First-principles data

TiLaN2 (Pmmn), (103) surface plane / r2SCAN meta-GGA / surface energy per unit area 1.35 J/m^2
Tl4Ru4O13 (R-3m) / r2SCAN meta-GGA / B0 154 GPa
CmHf6N9 (R-3) / r2SCAN meta-GGA / shear modulus G 89 GPa / E-modulus 226 GPa
ZrCu2CaO4 (P2/c) / r2SCAN meta-GGA / formation energy from the elements -2.40 eV/atom
Sn4Zr3HfO12 (P1) / HSEsol / computed energy gap 2.52 eV
VGaY2O6 (P21/c) / r2SCAN meta-GGA / average volume per atom 11.1 Å3/atom
La3Ge2Si (Cmcm) / r2SCAN meta-GGA / theoretical density 6.13 g/cm^3 / formation energy ΔEcp relative to the most competing phases 21 meV/atom / cohesive energy of the solid 4.93 eV/atom / electronic density of states at the Fermi level N(EF) 0.54 per eV per atom
Gd2Si2O7 (gadolinium pyrosilicate) (Pnma) / r²SCAN+rVV10 / degree of elongation of the equilibrium particle shape 1.24 / equilibrium morphology flatness 1.01 / area fraction of the dominant facet family in the Wulff shape 47 % / mean specific surface energy of the Wulff polyhedron 1.30 J/m^2 / energy of formation for a particle 5 nanometres in size -3.348 eV/atom / equilibrium morphology sphericity 0.90
SnCa2SrTe4 (I4/mmm) / r²SCAN+rVV10 / average volume per atom 33.4 Å3/atom
GdAs31Te16Se32 (Cm) / r²SCAN+rVV10 / theoretical density 5.60 g/cm^3 / formation energy ΔEcp relative to the most competing phases 17 meV/atom / cohesive energy of the solid 2.96 eV/atom
IrRuSb2Te2 (P21/c) / r2SCAN meta-GGA / average volume per atom 22.4 Å3/atom
LiCu3AlSbO6 (C2), element: Cu / r2SCAN meta-GGA / average screening-induced shift of the copper 2p3/2 level 1.04 eV
IrCo3Ge3Sb6Se3 (R3) / r²SCAN+rVV10 / shear modulus G 69 GPa / E-modulus 169 GPa
CsC4 (R-3m) / r²SCAN+rVV10 / formation energy from the elements -0.06 eV/atom
Rb2CdSnS4 (C2/c) / r2SCAN meta-GGA / B0 25 GPa
KNbO3 (potassium niobate) (P-1) / r2SCAN meta-GGA / theoretical density 3.69 g/cm^3 / formation energy ΔEcp relative to the most competing phases 39 meV/atom / cohesive energy of the solid 5.90 eV/atom; vs expt.: KNbO3 (perovskite type): density 4.62 g/cm³ (X-ray cell volume)
In2TaHf3B6 (P3m1) / r2SCAN meta-GGA / computed energy gap 0.00 eV
Fe14Ca4O25 (R32), (10-17) surface plane / r²SCAN+U (remark: may be polar) / surface energy per unit area 1.00 J/m^2
InSn2P2O8F5 (P21/c) / r2SCAN meta-GGA / net magnetic moment μ 0.00 μB/atom
AlNi7 (Fm-3m), (100) surface plane / r2SCAN meta-GGA / surface energy per unit area 2.48 J/m^2
Ni2Pt9CuZn3Al (Pmmm) / r2SCAN meta-GGA / largest site-resolved magnetic moment 1.03 μB / energy of the lowest non-ferromagnetic order relative to the ferromagnetic state -9 meV per magnetic atom
Co5Mo6Si2 (C2/m) / r2SCAN meta-GGA / net magnetic moment μ 0.00 μB/atom
Mo2V2O11 (P21/m) / r2SCAN meta-GGA / formation energy from the elements -2.23 eV/atom
ordered Mg0.8Hg0.2S (I-4), (110) surface plane / r2SCAN meta-GGA / surface energy per unit area 0.75 J/m^2
Hf6C2N5 (C2/m) / r2SCAN meta-GGA / computed energy gap 0.00 eV
Na2La2AgB3O9 (Amm2) / r2SCAN meta-GGA / η_OER 0.58 V / ΔG_O* − ΔG_OH* 1.17 eV / OH* binding free energy ΔG_OH 1.81 eV / absolute deviation of the OH* → O* reaction free energy from 1.6 eV 0.43 eV
zinc-blende AlP (F-43m) / GW (G0W0@r²SCAN) / computed energy gap 2.64 eV; vs expt.: band gap 2.45 eV (300 K)
Nb3W2Si3C (P4/mmm), (110) surface / r²SCAN+rVV10 / surface energy per unit area 1.86 J/m^2
Sn12GdSr2RbO16 (P3) / r²SCANh / computed minimum vertical gap between the valence and conduction bands 2.65 eV / theoretical density 5.78 g/cm^3 / formation energy ΔEcp relative to the most competing phases 89 meV/atom
ordered In0.5Al0.5F3 (R-3) / r²SCAN+rVV10 / B0 39 GPa
GeWO4 (P21/c) / r2SCAN meta-GGA / formation energy from the elements -1.94 eV/atom
VK2SbSe2S3 (P21/m), (011) surface plane, slab: large / the study of adsorption in HSE06 (starting from r²SCAN+rVV10's structures) / Ead of H using HSE06 -0.16 eV